First-principles data

Task: estimate the DFT-r2SCAN result for a substitutional Si impurity at the Ge site in La3In4Ge (lanthanum indium germanide) (space group I4/mcm) (1/4 substitution).
Answer: substitutional energy 0.51 eV

Task: estimate the DFT-PBEsol result for a substitutional Ag impurity at the Rh site (9-fold site) in Rh-Al compound Rh2Al5 (space group P63/mmc) (1/8 substitution).
Answer: substitutional energy 3.26 eV

Q: What does DFT-PBEsol give for a HfSnSe2Te2(010) slab (space group C2/m) (t_film = 7.7 Å)?
A: The VBM depth below vacuum is 5.25 eV.

Q: What does SevenNet-l3i5 (machine-learned potential) give for the (110) surface of V-W-Mo-Ru compound VWMoRu (space group F-43m) (t_film = 4.3 Å)?
A: The surface energy per unit area is 2.08 J/m2.

Q: What does DFT (LDA) give for CdAuSn (space group F-43m)?
A: The calculated band gap is 0.00 eV.

Q: What does vdW-DF-cx give for the (10-10) surface of Rb2NaRhBr6 (space group P-3m1) (12.7 Å film)?
A: The VBM depth below vacuum is 4.96 eV.

Q: What does DFT-PBEsol give for Hg substituting for Cd in CdZnSi2P4 (space group I-4) (1 in 5)?
A: The calculated widest gap in the density of states around EF is 1.385 eV and the calculated energy separation between the highest filled and lowest empty states is 1.385 eV.

Q: What does DFT-PBEsol give for a neutral Ti-on-W antisite in Hf2WTiC4 (hafnium tungsten titanium carbide) (space group R3m) (cell size N_atoms = 32)?
A: The D(E) averaged from about 0.4 eV below to about 0.4 eV above EF is 0.237 states/eV per atom.

Task: estimate the SevenNet-l3i5 (machine-learned potential) result for the Ca-Ir-Sn compound Ca3Ir4Sn4 (space group I-43m).
Answer: volume per atom 24.0 Å³ per atom

Task: estimate the HSEsol result for O substituting for N (site 2 of 4) in NbW4CN4 (space group P3m1) (1 in 16).
Answer: D(E) averaged from about 0.4 eV below to about 0.4 eV above EF 0.231 states/eV per atom

Q: What does WC give for the (010) surface of Y2PdGe (yttrium palladium germanide) (space group Amm2) (t_film = 5.8 Å)?
A: The D(E) averaged from about 0.2 eV below to about 0.2 eV above EF is 1.107 states/eV per atom.

Q: What does rev-vdW-DF2 give for Al5GaS6 (aluminum gallium sulfide) (space group Cm)?
A: The ΔEf is -0.94 eV atom⁻¹.

Q: What does DFT-PBEsol give for the W-Au compound W3Au (space group Fm-3m) (remark: doubtful: the cell and its end members may not have kept one structure)?
A: The enthalpy of mixing ΔH_mix with respect to pure Im-3m tungsten and Im-3m gold is 542.3 meV/atom.

Q: What does DFT-PBEsol give for a film with its surfaces parallel to the (101) planes of platinum silicide (approximately 8 Å thick, with Co on the outermost Pt sites)?
A: The D(E) averaged from about 0.2 eV below to about 0.2 eV above EF is 0.578 states/eV per atom.

Q: What does DFT-r2SCAN give for a neutral Fe vacancy (site 2 of 4) in Mg-Ta-Fe compound MgTa3Fe8 (space group Cm) (cell size N_atoms = 36)?
A: The avg. 1NN radial relaxation around the defect (+ outward, − inward) is -0.095 Å and the maximum host-atom displacement is 0.126 Å.

Task: estimate the HSE12s result for the (10-10) surface of Ti-Pt-Cu compound Ti2Pt3Cu3 (space group R32) (t_film = 8.1 Å).
Answer: D(E) averaged from about 0.2 eV below to about 0.2 eV above EF 0.419 states/eV per atom

Task: estimate the r2SCAN0 result for a neutral Se vacancy (site 7 of 7) in Ga4Al4Se7S (space group P3m1) (cell size N_atoms = 48).
Answer: calculated widest gap in the density of states around EF 2.041 eV and calculated energy separation between the highest filled and lowest empty states 2.041 eV

Task: estimate the DFT-r2SCAN result for a substitutional Y impurity at the La site in La-Cu-Zn compound LaCu2Zn4 (space group I4/mmm) (1/4 substitution).
Answer: lattice parameter along the a axis 6.611 Å, length of lattice vector c 5.086 Å, average distance from the dopant site to its 12 nearest neighbors 2.986 Å and lattice volume change on a per-atom basis -1.587 %

Task: estimate the rev-vdW-DF2 result for InHBr (space group C2/m).
Answer: ΔEf -0.56 eV atom⁻¹

Task: estimate the M06-SX result for HZO (space group I41/a).
Answer: volume per atom 11.2 Å³ per atom

Task: estimate the r2SCAN+rVV10 result for the Pd-Fe-Cu-Ni compound PdFe2Cu2Ni2 (space group P-1).
Answer: magnetic moment per atom 1.10 μ_B/atom

Q: What does DFT-r2SCAN give for CsAgSnCl6 (cesium silver tin chloride) (space group P312) (remark: without LO-TO splitting)?
A: The highest-frequency Γ mode without LO–TO splitting is 296 cm⁻¹.

Task: estimate the DFT-HSE06 result for a film with its surfaces parallel to the (10-11) planes of Ta-Al compound Ta6Al7 (approximately 13 Å thick, with Ga on the outermost Al sites).
Answer: electron work function 3.95 eV

Task: estimate the DFT-r2SCAN result for a substitutional Cd impurity at the Mo site in Mo-Al compound MoAl5 (space group R-3c) (1/8 substitution).
Answer: lattice parameter along the a axis 4.909 Å, length of lattice vector c 26.53 Å, average distance from the dopant site to its 12 nearest neighbors 2.873 Å and lattice volume change on a per-atom basis 1.530 %

Q: What does DFT (LDA) give for Sc3ZnN (space group Imma)?
A: The calculated energy separation between the highest filled and lowest empty states is 0.000 eV.

Q: What does rev-vdW-DF2 give for a neutral S-on-Sn antisite (site 2 of 2) in TiSnS4 (space group P3m1) (36-atom cell, from the pure elements)?
A: The E_f is 2.26 eV.

Q: What does optPBE-vdW give for the (110) surface of Cr-Mn-Co compound CrMn2Co (space group P4/mmm) (t_film = 4.0 Å) (remark: doubtful: it includes the strain energy of another functional's geometry)?
A: The surface energy per unit area is 2.46 J/m2.

Q: What does EAM (force field) give for the Ni-Au-Cu compound NiAu6Cu5 (space group Immm)?
A: The incompressibility is 123 GPa.

Q: What does r2SCAN+rVV10+SOC give for the (001) surface of CaPtH4 (calcium platinum hydride) (space group Immm) (t_film = 10.2 Å)?
A: The surface energy per unit area is 0.35 J/m2.

Task: estimate the DFT-HSE06 result for the (110) surface of Sc-Pd-Ag compound Sc4PdAg3 (space group P4/mmm) (t_film = 9.4 Å).
Answer: calculated band gap 0.00 eV

Task: estimate the DFT-r2SCAN result for the (11-20) surface of Ti3CrN4 (titanium chromium nitride) (space group R-3m) (t_film = 4.5 Å) (remark: doubtful).
Answer: electron work function 3.80 eV

Q: What does MACE-MPA-0 (machine-learned potential) give for a neutral Ge vacancy (next to 3 Hf and 6 Rh) in HfRhGe (hafnium rhodium germanide) (space group P31m) (27-atom supercell, elemental reference states)?
A: The E_f is 1.50 eV.